Computed values

BaZn<sub>2</sub>O<sub>3</sub> (barium zinc oxide) in Immm, #71 by r2SCAN → hydrogenic donor ionization energy E<sub>D</sub> 11.32 meV, donor Bohr radius 28.0 Å, effective static dielectric constant seen by a point charge 22.7